DFT results

rhombohedral strontium niobium oxide (Sr<sub>3</sub>Nb<sub>2</sub>O<sub>8</sub>) in R-3m, No. 166
functional: PET-MAD-S 1.6 (machine-learned potential)
lowest optical phonon frequency at Γ (imaginary shown as negative): -98.53 cm⁻¹

monoclinic tantalum niobium antimonide (TaNbSb<sub>2</sub>) in C2, No. 5
functional: PET-OMat-S+D3(BJ) (machine-learned potential)
cell volume per atom: 20.8 A^3/atom

orthorhombic SnGe<sub>2</sub>N<sub>4</sub> in Imma, No. 74, -1% (001) biaxial strain
functional: HSE06@PBE
calculated minimum direct energy gap: 2.055 eV

orthorhombic intermetallic Sm<sub>2</sub>FeAl in Pbcm, No. 57
functional: DFT (PBE)
E<sub>form</sub>: -0.10 eV per atom

hafnium tantalum tin sulfide (HfTaSn<sub>2</sub>S<sub>8</sub>), free-standing 2D crystal, -0.75% in-plane biaxial strain
functional: DFT-LDA
vacuum work function: 5.95 eV

tetragonal Ta<sub>2</sub>PbSiGe<sub>4</sub> in P-42m, No. 111, +1% (001) biaxial strain
functional: DFT (PBE)
cell volume per atom: 26.9 A^3/atom

rhombohedral aluminum gallium arsenide (AlGa<sub>4</sub>As<sub>5</sub>) in R3m, No. 160
functional: GFN1-xTB (tight binding)
lowest optical phonon frequency at Γ (imaginary shown as negative): 35.73 cm⁻¹

CeSnO4 in C2/c
functional: DFT (PBEsol)
density: 6.953 g/cc
average nearest-neighbor distance ⟨d<sub>NN</sub>⟩: 2.081 Å
unit-cell edge length a: 7.048 Å
b: 11.02 Å
unit-cell edge length c: 5.175 Å
conventional-cell β: 129.9 degrees